Computed values

Q: What does SevenNet-l3i5 (machine-learned potential) give for Bi₃Mn₆S₂Se in C2/m, No. 12?
A: The highest zone-centre vibration of the computed cell is 306.4 cm⁻¹ and the energy of mixing from Mn2BiS and Mn2BiSe in the R-3m structure is 6.063 meV/atom.

Q: What does r2SCAN meta-GGA give for Al3InN4 in P-43m?
A: The highest zone-centre vibration of the computed cell is 702.5 cm⁻¹ and the energy of mixing from AlN and InN in the F-43m structure is 61.19 meV/atom.

Q: What does HSE06 hybrid DFT give for wurtzite BeS?
A: The highest zone-centre vibration of the computed cell is 616.9 cm⁻¹.

Task: estimate the r2SCAN meta-GGA result for Cl₄I₂Rb₂Se in I4/mmm, No. 139.
Answer: highest zone-centre vibration of the computed cell 262.1 cm⁻¹

Q: What does r2SCAN meta-GGA give for NSbSr in P2₁/m, No. 11?
A: The highest zone-centre vibration of the computed cell is 651.9 cm⁻¹.

Task: estimate the PET-MAD-S 1.6 (machine-learned potential) result for hafnium sulfide (HfS) in P6₃/mmc, No. 194.
Answer: highest zone-centre vibration of the computed cell 368.6 cm⁻¹

Q: What does PET-OMAD-S (machine-learned potential) give for hafnium zirconium tantalum nitride (HfZr₃Ta₂N₆) in C2, No. 5?
A: The highest zone-centre vibration of the computed cell is 573.8 cm⁻¹.

Task: estimate the HSE06 hybrid DFT result for P₄SiSnZn₂ in I4̄, No. 82.
Answer: highest zone-centre vibration of the computed cell 469.9 cm⁻¹

Q: What does r2SCAN meta-GGA give for chalcopyrite As₂CdGe?
A: The highest zone-centre vibration of the computed cell is 261.8 cm⁻¹.

Task: estimate the EAM (force field) result for the Pt-Pd-Co-Ni compound PtPdCo₃Ni in R3m, No. 160.
Answer: highest zone-centre vibration of the computed cell 455.4 cm⁻¹

Task: estimate the GGA-PBEsol result for AsAuGe in C2, No. 5.
Answer: highest zone-centre vibration of the computed cell 260.1 cm⁻¹

Q: What does r2SCAN+D3(BJ)-ATM give for BaCaPdO4 in P2/m?
A: The highest zone-centre vibration of the computed cell is 508.1 cm⁻¹ and the energy of mixing from Ba2PdO4 and Ca2PdO4 in the Cmmm structure is -6.269 meV/atom.

Q: What does r2SCAN meta-GGA give for cadmium mercury zinc sulfide (Cd₂HgZnS₄) in Pmm2, No. 25?
A: The highest zone-centre vibration of the computed cell is 307.6 cm⁻¹.

Q: What does PET-MAD-S 1.6+D3(BJ) (machine-learned potential) give for mercury bromide (HgBr₂) in Cmc2₁, No. 36?
A: The highest zone-centre vibration of the computed cell is 237.6 cm⁻¹.

Q: What does PET-OMAD-S (machine-learned potential) give for the Zr-Pd-Zn-In compound ZrPdZnIn in Imm2, No. 44?
A: The highest zone-centre vibration of the computed cell is 199.0 cm⁻¹.

Task: estimate the r2SCAN meta-GGA result for francium cesium titanium chloride (FrCsTiCl₆) in F4̄3m, No. 216.
Answer: highest zone-centre vibration of the computed cell 322.8 cm⁻¹ and energy of mixing from Fr2TiCl6 and Cs2TiCl6 in the Fm-3m structure 0.744 meV/atom

Task: estimate the PET-OMat-S (machine-learned potential) result for the Zr-Ti-Fe-Al compound ZrTiFeAl₃ in R3m, No. 160.
Answer: highest zone-centre vibration of the computed cell 481.9 cm⁻¹ and energy of mixing from Zr2FeAl3 and Ti2FeAl3 in the R-3m structure 5.360 meV/atom

Q: What does SevenNet-0 (machine-learned potential) give for the Ag-Ni compound Ag₄Ni in C2/m, No. 12?
A: The highest zone-centre vibration of the computed cell is 226.5 cm⁻¹.

Task: estimate the r2SCAN meta-GGA result for cadmium telluride (CdTe) in P4₂/mnm, No. 136.
Answer: highest zone-centre vibration of the computed cell 154.4 cm⁻¹

Task: estimate the PET-OMat-S (machine-learned potential) result for Ca4Zn4SiGe3 in Imm2.
Answer: highest zone-centre vibration of the computed cell 298.7 cm⁻¹ and energy of mixing from CaZnSi and CaZnGe in the P63/mmc structure 0.716 meV/atom

Task: estimate the r2SCAN meta-GGA result for yttrium scandium indium sulfide (YSc₂In₃S₆) in C2/m, No. 12.
Answer: highest zone-centre vibration of the computed cell 290.2 cm⁻¹

Q: What does r2SCAN meta-GGA give for potassium gold bromide (K₅AuBr₄) in C2/m, No. 12?
A: The highest zone-centre vibration of the computed cell is 134.7 cm⁻¹.

Q: What does HSE06 hybrid DFT give for Pd2CuSn in Fmmm (remark: doubtful: the cells may differ in a second way, such as a distortion that only some of them made, so their differences needn't come from the stated change)?
A: The highest zone-centre vibration of the computed cell is 205.0 cm⁻¹.

Task: estimate the DFT-LDA result for Sc2SiGeSe6 in R3.
Answer: highest zone-centre vibration of the computed cell 456.4 cm⁻¹ and energy of mixing from ScSiSe3 and ScGeSe3 in the R-3 structure 0.371 meV/atom